DFT results

At the LAK on r²SCAN geometries level, a Ga atom (bonded to 4 O; 3.64 Å from the defect) at an O vacancy holding two H (charge 0; as two H on metals; the missing O was bonded to 3 Ga; nearest metals Ga at 1.8 Å, Ga at 2.1 Å, Ga at 2.2 Å, Zn at 3.4 Å and Ga at 3.5 Å) in amorphous gallium-zinc oxide (2:1 Ga:Zn) (remark: such values missed their lab check; a learned potential made the glass; the sign means little, as η is near 1) shows a ⁷¹Ga C_Q of 20.2 MHz.
According to ωB97M-V/C-PCM//B3LYP-D4, the aqueous cleavage of the Si-N bond of SiH(OH)2-NHSiH3 (a cluster model of silicon nitride) by H2F3⁻ (3 further explicit waters, etchant at 1 mol/L, associative path) (remark: this method missed its lab check; in ωB97M-V/SMD it lies below a neighboring minimum, so is no barrier from that side) has a ΔG of TS2 vs. separated reactants (Si–N cleavage, 25 °C) of -4.9 kJ/mol.
At the optB88-vdW//rev-vdW-DF2 level, Ni(CO)₄ on Si-terminated NiSi₂(111) with a preadsorbed N(CH₃)₂ density of 2.6 × 10¹⁴ cm⁻² (1.15 nm² cell) (remark: the same calculation in rev-vdW-DF2 missed its lab check on clean surfaces; an adsorbed state may be short-lived) shows an adsorption energy E_ads (negative = bound) of -0.78 eV and a change in adsorption energy relative to the clean surface (positive = weaker binding) of -0.28 eV.
At the r²SCAN+rVV10 level, the ligand transfer F* + AlCl(CH3)2 → CH3* + AlFCl(CH3), which hands CH3 to a top Si atom (originally bonded to 3 N and 1 F) on β-Si₃N₄(0001) facet functionalized with F at 6.0/nm² and NH at 6.0/nm² (1.50 nm² cell) shows a ZPE(TS) − ZPE(adsorbed state) of 0.03 eV, a zero-point contribution to the energy of the transition state above the separated reactants of 0.07 eV, a zero-point correction to the adsorption energy before reaction of 0.04 eV and a reaction ZPE change, ΔZPE_rxn (separated products minus separated reactants) of 0.04 eV.
According to RPBE, F segregant at the Ti-terminated Cu(111)/TiN(111) coincidence interface (one solute atom per 0.66 nm², matched at 4:3 surface cells, rotated by 30°, TiN strained by -2.4% and -2.4%) (remark: the same calculation in r2SCAN missed its lab check; an idealized interface, with no sites tried inside the TiN; the conductor would break within itself first) has a Rice-Wang change in cleavage work per impurity atom (negative when embrittling), impurity left on the TiN side of the cleaved interface of -3.06 eV.
At the HSE06 on r²SCAN geometries level, an O atom (bonded to 2 In and 1 Ga; to 3 In and 1 Ga without the defect; 2.78 Å from the defect) at an O vacancy with one H 2.6 Å away (charge -1; as H on metal; the missing O was bonded to 3 In and 1 Ga; the metals nearest to the vacant site are In at 1.7 Å, Ga at 2.2 Å, In at 2.2 Å, Ga at 2.5 Å and Ga at 3.5 Å) in amorphous In-Ga oxide (In:Ga = 2:1) (remark: such values missed their lab check; a learned potential made the glass; metals trap two of the electrons, and in HSE06 such forms are almost never as stable as charge +1) shows a ¹⁷O quadrupole coupling C_Q (eQV_zz/h) of 4.72 MHz.
According to PW6B95-D3(BJ)//ωB97X-D3(BJ), the gas-phase ligand exchange MoCp2Cl2 + BH3 → MoHCp2Cl + BH2Cl (remark: not checked against measurements) has an activation enthalpy ΔH‡ at 298 K for the singlet pathway from isolated reactants of 34.6 kJ/mol.
According to rev-vdW-DF2, an ordered monolayer of the sulfonic acid C12H26O3S (R-SO3H → RSO3* + H*, R = dodecyl, H* on a surface anion) on bare AlN(10-10) (3.24 molecules per nm², 1 per cell) (remark: this kind of calculation missed its lab check; such changes were mostly too negative) has a work function shift relative to the uncoated surface, from the vacuum potential step in the absence of band bending of -0.69 eV.
According to HSE06 ΔSCF on r²SCAN geometries, a tellurium–silicon defect pair (TeP–SiGa) in zinc-blende gallium phosphide (charge 0, atom: Ga with 3 P at 2.33 to 2.35 Å and 1 Te at 2.61 Å, 2.6 Å from the defect) (remark: such values missed their lab check, which had only other elements; one k-point can split like atoms by about 0.3 eV) has a binding-energy shift of the Ga 2p photoemission peak from its position in the defect-free material of 0.11 eV.
At the PBE0-D3(BJ)//ωB97X-D3(BJ) level, the gas-phase dissociative ionization e⁻ + S(OH)(OtBu) → S(OH)⁺ + OtBu + 2 e⁻ (remark: not checked against measurements) shows a minimum energy thermochemically required for the reaction at 0 K of 12.06 eV.
At the r²SCAN on HSE06 geometries level, Ga on Si's site next to S on O's site in α-quartz SiO2 in P3221 (charge 0, spin 1/2, about C1 symmetry, nucleus: O with 2 Si at 1.62 Å, 3.08 Å from the atom with the most spin) (remark: in a test radical the isotropic part was over 25% off the all-electron value) shows an isotropic ¹⁷O hyperfine constant A_iso of -14.6 MHz and an A_dip(¹⁷O) (A∥ = A_iso + 2A_dip) of -4.44 MHz.
At the r²SCAN level, an O atom (bonded to 3 Ga; 2.96 Å from the defect) at an O vacancy (charge 0; the missing O was bonded to 1 In and 2 Ga; nearest metals Ga at 1.3 Å, Ga at 1.4 Å, In at 2.6 Å, Ga at 3.3 Å and In at 3.7 Å) in amorphous indium-gallium oxide (1:5 In:Ga) (remark: such values missed their lab check; a learned potential made the glass) shows a ¹⁷O quadrupole coupling C_Q (eQV_zz/h) of 5.59 MHz and an electric field gradient asymmetry parameter of 0.34.
According to r²SCAN with a full core hole, an O atom (neighbours Ga at 1.89 Å (which has 4 O), Zn at 2.07 Å (5 O), Zn at 2.09 Å (4 O), In at 2.20 Å (6 O)) in In-Ga-Zn oxide (amorphous, 2:1:3 metal atomic ratio) (defect-free, quenched sample 5, 1 eV broadening, energy scale calibrated to ZnO's measured peak) (remark: not checked against measurements; a learned potential made the glass) has a maximum cross-section σ_max of the 1st of 2 O K-edge absorption peaks of 1.16 Mb and a X-ray absorption cross-section σ at the 2nd of 2 O K-edge peaks of 0.96 Mb.
At the r²SCAN level, an O atom (bonded to 1 In and 3 Ga; 3.01 Å from the defect) at an O vacancy holding one H (charge -1; as H on metal; the missing O was bonded to 2 In and 1 Ga; nearest metals Ga at 1.6 Å, In at 2.4 Å, In at 2.5 Å, Ga at 3.2 Å and Ga at 3.4 Å) in amorphous indium-gallium oxide (1:2 In:Ga) (remark: such values missed their lab check; a learned potential made the glass; metals trap two of the electrons, and in HSE06 such forms are almost never as stable as charge +1; includes a lasting rearrangement of the glass) shows a ¹⁷O quadrupole coupling C_Q (eQV_zz/h) of 3.73 MHz and an electric field gradient asymmetry parameter of 0.54.
According to r²SCAN, an As monovacancy near the interface of Al₂O₃-capped, Ga-terminated GaAs(001) (1.7 Å into the GaAs from interface 1, the upper cation-terminated (001) face of GaAs against Al2O3, at a site bonded to 4 Ga, Fermi level at the VBM of GaAs, against grey As) (remark: one site in one model; the defect moves or rebonds away from this site; includes a wider rearrangement of the stack; not converged with the cell's size; not checked against measurements) has a defect formation energy E_f for q = +3 of 3.46 eV and a defect formation energy E_f for q = +2 of 2.67 eV.
According to ωB97M-V//ωB97X-D3(BJ), the protolytic cleavage of a ligand from MoBr₄ by (CH₃)₃CNH₂ yielding Mo((CH₃)₃CNH)Br₃ and HBr in the gas phase (remark: this method missed its lab check on transition metals' reaction enthalpies) has an enthalpy change of the reaction at 298 K of 8.5 kJ/mol, a ΔG of reaction at 100 °C and 1 bar of 12.0 kJ/mol, a ΔG of reaction at 200 °C and 1 bar of 13.2 kJ/mol, a ΔG of reaction at 300 °C and 1 bar of 14.2 kJ/mol and a ΔG of reaction at 400 °C and 1 bar of 15.1 kJ/mol.